DFT results

Task: estimate the SevenNet-0 (machine-learned potential) result for a (100)-oriented surface of Ga$_2$Al$_3$As$_5$ [Imm2] (film 8.1 angstroms in thickness).
Answer: E$_{surf}$ 0.57 J/m2

Q: What does revPBE give for MgAgLuB$_6$ [Amm2]?
A: The near-Fermi-level density of states (DOS, window half-width ≈ 0.4 eV) is 0.261 states/eV per atom.

Q: What does PBE give for beta-Y$_2$Si$_2$O$_7$ [C2/m]?
A: The computed direct band gap is 4.906 eV.

Q: What does PBEsol give for a (11$\bar{2}$0)-oriented surface of GaAlO$_3$ [R3c] (film 7.3 angstroms in thickness)?
A: The E$_{vac}$ − E$_{CBM}$ is 4.82 eV.